Computed values

- solid Fe(C8H7F3NOS)2(OtBu) (C8H7F3NOS has SMILES Cc1nc(C=C([O-])C(F)(F)F)sc1C), molecular crystal, space group P-1, 2 formula units per primitive cell: rev-vdW-DF2 (remark: this method missed its lab check on differences between like compounds) ΔZPVE (solid → vapor) -5.1 kJ/mol
- monoclinic HfO2 in P21/c, Ba on Hf's site next to Ta on Hf's site, charge 0, spin 1/2, about C1 symmetry, nucleus: Hf with 7 O at 2.03 to 2.23 Å, 2.16 Å from the atom with the most spin: PBEsol on HSE06 geometries (remark: this charge is never the stable one; the isotropic part lacks core polarization) A_iso(¹⁷⁷Hf) -8.64 MHz, dipolar ¹⁷⁷Hf hyperfine coupling constant T (A∥ = a_iso + 2T) -0.42 MHz
- Mo(110) slab with a p(2×1) array of O adatoms in threefold-coordinated hollows (½ monolayer), Co atom (in C12H10Co2O6; bonded to 6 C and Co) of reacted dicobalt hexacarbonyl tert-butylacetylene (rearranged), coverage 0.55 per nm²: RPBE ΔSCF on r2SCAN+rVV10 geometries (remark: not checked against measurements; other products may be lower; less sure for a transition metal in a compound) core-level Co 2p3/2 binding-energy shift (relative to Co bonded to 5 C and Co in gaseous CCTBA, after adding the adsorbate-free surface's work function) -1.30 eV
- 4H-carborundum in P6_3mc, S_C–B_Si, 4H polytype, charge 0, spin 1/2, on the hexagonal site of C and the hexagonal site of Si, about Cs symmetry, nucleus: Si with 4 C at 1.88 to 1.90 Å, 2.83 Å from the atom with the most spin: HSE (remark: the cell is far too small for this state; sensitive to the k-mesh) Voronoi atomic spin population ρ 0.046 electrons, atomic p spin population ρp (PAW sphere) 0.005 electrons, integrated d spin density inside the atomic PAW sphere 0.009 electrons
- monoclinic gallia, point defect Na_Ga, on the Ga site with 6 O neighbours at a mean 2.00 Å, net spin 1 μB at charge +1 and 0 μB at charge 0: DD-r2SCAN (remark: such values missed their lab check) free-to-bound emission linewidth at 0 K (electron capture in charge state +1) 0.58 eV
- zinc telluride (ZnTe), point defect Si_Te, charge -2, no free-carrier scattering, 1e20 defects/cm³: r2SCAN + T-matrix and Boltzmann transport (remark: this method missed its lab check on dopants that give free carriers; the defect's scattering is probably a little low; the change in the bonds probably reaches beyond the atoms calculated) average phonon-defect relaxation rate 1/τ at 0.5 THz, force-constant change only 0.020 ns⁻¹, average phonon-defect relaxation rate 1/τ at 1 THz, force-constant change only 1.1 ns⁻¹, average phonon-defect relaxation rate 1/τ at 1.5 THz, force-constant change only 34 ns⁻¹, average phonon-defect relaxation rate 1/τ at 2 THz, force-constant change only 24 ns⁻¹
- aluminium nitride (AlN), point defect Co_Al, neutral, 4 unpaired electrons: HSE06 (partly with r2SCAN force constants) + T-matrix (remark: not checked against measurements; leaves out scattering by the defect's spin or reorientation) lowest-lying phonon scattering resonance frequency, phase-shift derived, sharp or broad 4.9 THz
- acetylacetone (enol) adsorbed on bare tetragonal SrTiO3(001), SrO-ended, coverage 0.83 per nm², intact: r2SCAN+rVV10 (remark: the real surface's reconstruction is left out; at best metastable, as a reacted form is lower in r2SCAN+rVV10; a bond of the surface opens) deformation energy of the substrate 1.14 eV, energy cost of distorting the adsorbate from its free geometry to its adsorbed geometry 2.48 eV, E_int between the deformed adsorbate and surface -5.52 eV, adsorption energy contribution from nonlocal vdW correlation -0.42 eV
- amorphous mixed oxide of indium, gallium and zinc in the atomic proportions 2:1:1, Zn atom (bonded to 6 O; 3.24 Å from the defect) at an O vacancy holding one H (charge +1; as H on metal; the missing O was bonded to 1 In and 2 Ga; nearest metals Ga at 1.7 Å, Ga at 2.2 Å, In at 2.3 Å, In at 3.0 Å and Zn at 3.4 Å): r²SCAN (remark: not checked against measurements; a learned potential made the glass; without the cell's charged background, about 0.2 eV higher per unit of positive charge; with the core hole its sign may differ) Zn 1s BE shift (initial state only) vs. mean Zn BE of the defect-free film -0.37 eV, initial-state chemical shift of the Zn 1s XPS binding energy from the same atom's defect-free value 0.02 eV
- breaking of the silicon-silicon bond in Si(SiH3)3-SiH3 (a molecular model of silicon) by the NH2O⁻ ion in water, 3 further explicit waters, etchant at 1 mol/L, associative path: ωB97M-V/SMD//B3LYP-D4 (remark: this method missed its lab check) G(reactant complex) − G(separated reactants) at 25 °C 25.5 kJ/mol, relative Gibbs energy of TS1 (Si-O formation, 25 °C, separated reactants taken as zero) 33.1 kJ/mol, relative Gibbs energy of intermediate 1 (adduct, 25 °C, separated reactants = 0) 17.3 kJ/mol, free energy of the Si–Si cleavage transition state TS2 at 25 °C relative to the reactants at infinite separation 75.1 kJ/mol, Gibbs free energy change at 25 °C from the separated reactants to the second intermediate, with the bond broken and a new group bonded to the central atom 55.7 kJ/mol, relative Gibbs energy of the third transition state (hydrogen transfer, 25 °C, separated reactants = 0) 88.3 kJ/mol
- dissociation of adsorbed SiH2Cl2 into SiHCl2* and H* on Si-terminated WSi2(112) (tetragonal phase) bearing 9.6 CO per nm², 1.24 nm² cell: optB88-vdW//rev-vdW-DF2 (remark: the same calculation in rev-vdW-DF2 missed its lab check on clean surfaces' barriers; the layer has a lower arrangement that the search missed; the surface itself rearranges; counts from the reactant's rearranged layer; the top may be too high, as its layer is in a higher form than the reactant's; the search may have missed a lower arrangement of the layer; may include a further rebuilding of the surface; the layer is metastable; only an estimate, as no saddle converged) ETS relative to the gas-phase reactant 1.61 eV
- hydroxylated (0001) slab of wurtzite ZnO (bridging OH: 5.6 nm⁻²), C atom (in C2H7OSn; bonded to 3 H and Sn; one of 2 alike) of the adsorbed product of the step O-SnMe3* + H2O → O-SnMe2(OH)* + CH4 (earlier: SnMe4 binds at O-H and loses Me as CH4), coverage 0.92 per nm²: PBEsol ΔSCF on r2SCAN+rVV10 geometries (remark: its lab check passed, but had no case like this; the slab has an unscreened polarization field; the slab's own field lowers the top's lines by roughly 0.2 eV against the substrate's; the product may have lower forms) BE(C 1s) relative to E_vac of the surface prior to adsorption (single-line experimental calibration) 287.99 eV
- cubic hafnium mononitride (HfN) in Fm-3m, vacancy-assisted indium migration, on Hf's site, paired with a vacancy of Hf: r²SCAN (remark: this method missed its lab check) activation energy of diffusion at a fixed vacancy concentration 4.52 eV
- vitreous ZrSiO4, one Ne atom, at one cell's lowest site, centred 2.52 Å from the nearest atom of the undisturbed glass, closest contact Ne to O 2.59 Å: r2SCAN+rVV10 (remark: not checked against measurements; a learned potential made the glass) dissolution energy (referenced to the free gas, negative if favorable) -0.03 eV, zero-point vibrational energy (ZPVE) correction to the solution energy 0.02 eV
- bare GaN(10-10), intact adsorbed AsH3, coverage 1.01 per nm²: r2SCAN on r2SCAN+rVV10 geometries vacuum level (VL) shift due to the adsorbate, referenced to the adsorbate-free surface -0.76 eV
- SiH4(ads) on Ir(111) at a preadsorbed hfac coverage of 1.9 nm⁻², 1.61 nm² cell, hfac: hexafluoroacetylacetonate: rev-vdW-DF2 (remark: it may split as it lands) Si–H bond length in the adsorbate 1.49 Å
- monoclinic zirconium oxide, V_O–Cl_O, charge 0, spin 1/2, on the O site with 3 Zr at a mean 2.09 Å and the O site with 3 Zr at a mean 2.09 Å, about C1 symmetry, nucleus: Zr with 5 O at 2.11 to 2.34 Å and 1 Cl at 2.42 Å, with the most spin: HSE (remark: hardly checked against measurements for such a metal; much of the isotropic part may be the PAW potential's error; the isotropic part is numerically unsure by about 3 MHz; the orbital term is left out, and may be large; the isotropic part lacks core polarization) zirconium-91 principal hyperfine coupling (smallest in magnitude) 23.1 MHz, A(⁹¹Zr) principal value (middle in magnitude) 38.5 MHz, ⁹¹Zr hyperfine interaction tensor eigenvalue of greatest magnitude 67.9 MHz
- hydrogenated amorphous silicon carbide (SiC:H) with 42% H (modelled as Si40C44H60), reaction Si-CH3 + CH3OH → Si-OCH3 + CH4 of one molecule with one Si-CH3 bond, at one 1.87 Å bond picked for a low transition state, with the attacked Si bonded to 1 H and 3 C, and the leaving C to 3 H and 1 Si at angles of 107°, 112° and 114° to the bond: rev-vdW-DF2 on r2SCAN+rVV10 geometries (remark: barely checked against measurements; the glass is a bond-switching model; probably about 0.2 eV too low, to judge by coupled cluster on molecules) saddle-point energy (isolated molecule + pristine glass taken as zero) 1.65 eV, ΔE‡ relative to the molecule's lowest minimum beside the bond 1.65 eV
- amorphous In-Ga-Zn oxide (In:Ga:Zn = 3:1:1), O atom (bonded to 1 In and 2 Ga; 3.94 Å from the defect) at interstitial H (charge +1; as a hydroxyl; nearest metals Zn at 2.2 Å, In at 2.4 Å, In at 2.6 Å, Ga at 2.6 Å and In at 2.9 Å): HSE06 on r2SCAN geometries (remark: such values missed their lab check; a learned potential made the glass) ¹⁷O QCC (C_Q) 5.87 MHz
- bare Rh(111), surface Rh atom (bonded to 9 Rh, and to Cl of the adsorbate; 0.1 Å above the adsorbate-free surface's top heavy atom; one of 2 alike) beside intact adsorbed SiMe2Cl2, coverage 1.01 per nm²: RPBE ΔSCF on r2SCAN+rVV10 geometries (remark: its lab check passed, but had no case like this; at best metastable, as a reacted form is lower) BE(Rh 3d5/2) relative to the Fermi edge with single-line experimental calibration 306.82 eV, rhodium 3d5/2 core-electron binding energy shift (ΔCEBE) from the same level in the substrate -0.40 eV
- N-for-O substitution in a monoclinic HfO2(010) stack with Mo(110) electrodes on both sides, 4.4 Å from the electrode's outer plane at interface 1, in the monoclinic HfO2, at a site bonded to 3 Hf, 9.4×10¹³ per cm²: HSE (remark: one site in one model; only its sign was checked against measurements) change in electron barrier height, ΔΦB,n (positive = higher EWF) 0.26 eV
- gaseous RhO(OH)2, name: dihydroxooxorhodium: binary-encounter-Bethe (BEB) theory on G0W0 levels//ωB97X-D3(BJ) (remark: not checked against measurements) total ionization cross section at an incident electron energy of 12 eV 0.270 Å², total ionization cross section at an incident electron energy of 15 eV 1.26 Å², total ionization cross section at an incident electron energy of 20 eV 3.45 Å², total ionization cross section at an incident electron energy of 30 eV 6.68 Å², total ionization cross section at an incident electron energy of 50 eV 9.74 Å², total ionization cross section at an incident electron energy of 70 eV 10.8 Å²
- reaction Ti(CH3CH(CH3)O)4* → Ti(CH3CH(CH3)O)3(CH3C(CH3)O)* + H* on Si-terminated C54-TiSi2(111) precovered with 7.7 Cl per nm², 1.82 nm² cell: harmonic transition-state theory on rev-vdW-DF2 (remark: this method missed its lab check on clean surfaces' barriers; the surface itself rearranges; the layer rearranges into a higher form than its reference, and a lower one may exist; may include a further rebuilding of the surface; any barrier to entering the layer is left out; may be too fast, as any rise to the separated fragments isn't counted) log₁₀ of the reaction probability per gas-surface collision at 300 °C, without blocking by the layer -13.1
- the aqueous cleavage of the In-P bond of In(OH)2(H2O)-PH2 (a cluster model of InP) by HF, 2 further explicit waters, etchant at 1 mol/L, an alternative to the lowest path found, a path on which the metal first binds the new group: PBE0-D3(BJ)/SMD//B3LYP-D4 (remark: this method missed its lab check; the metal has fewer neighbors than in many solids, so may react far more easily than its film; the metal may hold too few waters; ωB97M-V's barriers on metals are below measured ones) free energy of activation ΔG_act (25 °C, max. rise from reactants or any prior minimum) 85.1 kJ/mol